Simulation summary

S on O's site near the interface of amorphous HfO2 on monolayer WS2 (3.0 Å into the amorphous HfO2 from interface 1, at a site bonded to 3 Hf) was studied in TASK (remark: one site in one model; one charge is only metastable; includes a wider rearrangement of the stack; not converged with the cell's size; the same calculation in HSE06 missed its lab check), where its transition level above valence band of monolayer WS2 (+3/+2) equals -0.03 eV and its transition level above valence band of monolayer WS2 (+2/+1) equals 1.80 eV.